1. (112̄0) PtPdSbI surface (P3m1, trigonal), t_film = 4.2 Å: r2SCAN+SOC theoretical Eg 0.0 eV
2. (101̄0) w-BN surface, t_film = 6.6 Å: DFT-PBEsol mean NN distance 1.418 Å, height difference between the highest and lowest nuclei in the film 7.702 Å, shortest interatomic distance 1.418 Å
3. MoVS4 (P-6m2), As substituting for S (next to 3 Mo), 25% As: PBE+D3(BJ) unit-cell parameter a 3.102 Å, lattice parameter c 11.98 Å, ⟨d⟩ from the doped site to its 3 NNs 2.660 Å, relative change in volume per atom -1.196 %
4. (001) ZrSi₂ surface (Cmcm, orthorhombic), t_film = 9.1 Å: DFT-PBEsol E_vac − EF 4.4 eV [lab value: ZrSi2 (Cmcm): work function 3.9 eV]
5. AlGaIn₂P₄ (Cm, monoclinic), neutral phosphorus monovacancy (site 5 of 8), 32-atom simulation cell, with respect to the elemental phases: MACE-MPA-0 (machine-learned potential) formation energy 1.8 eV
6. CrZr₄N₅ (Immm, orthorhombic): PET-OMat-S (machine-learned potential) (remark: without LO-TO splitting) highest-frequency Γ mode without LO–TO splitting 555 cm^-1
7. HgCd₂Se₃ (P3m1, trigonal), neutral cadmium-on-mercury antisite defect, 24-atom simulation cell, with respect to the elemental phases: r2SCAN+D3(BJ) (remark: doubtful: it includes the strain energy of another functional's geometry) formation energy -1.0 eV
8. WMoTe₄ (P1̄, triclinic), neutral molybdenum monovacancy, simulation box of 24 atoms: rVV10 average displacement of first-nearest-neighbor atoms away from the defect site -0.064 Å, maximum displacement of a host atom from its unrelaxed position 0.224 Å
9. rock-salt TiC, titanium-site hafnium, site fraction 1/16: DFT-PBEsol ΔE_sub 0.3 eV
10. VGe₂Sb (R3m, rhombohedral): PET-OMAD-S (machine-learned potential) wavenumber of the lowest-lying optical phonon at the Brillouin zone centre (negative if imaginary) 87.86 cm^-1
11. ferroelectric TaLiO₃: PET-OMat-S+D3(BJ) (machine-learned potential) Γ-point frequency of the computational cell's topmost phonon branch 902.1 cm^-1
12. 2H-NbS₂, 2D form, 1L: r2SCAN+D3(BJ) E_vac − EF 6.2 eV